- BFe6Si2 [P-62m], +1.5% (0001) biaxial strain: PBEsol+DMFT highest long-lived on-site d-electron moment in the paramagnetic (PM) phase 1.511 μ_B, maximum equal-time d-shell moment 2.141 μ_B, mass enhancement m*/m 3.402
- manganese chromium iron silicide (Mn3Cr5Fe3Si5) [R3m], +3% (0001) biaxial strain: PBEsol+DMFT highest long-lived on-site d-electron moment in the paramagnetic (PM) phase 2.837 μ_B, maximum equal-time d-shell moment 3.162 μ_B